Task: estimate the transition-state theory on rev-vdW-DF2//r²SCAN+rVV10 result for the reaction O-H* + MoCl5 → O-MoCl4* + HCl at a full inhibitor layer of ethanol (bound by EtOH + OH* → C2H5O* + H2O; 3.4 per nm²), less one molecule per cell, on amorphous SiO₂ with 4.1×10¹⁴ OH/cm² (1.45 nm² periodic slab, gas held at 10 Pa) (remark: not checked against measurements; from a constrained structure, not a true saddle; one patch of a glass that a learned potential made; the slab has a lower form; with estimated vibrations).
Answer: Arrhenius activation energy referenced to the adsorbed state at 400 °C 0.69 eV, common logarithm of the forward reaction rate coefficient (per second, from the adsorbed state) at 400 °C 8.0 and log10 γ (γ = reaction probability per collision) at 400 °C -3.0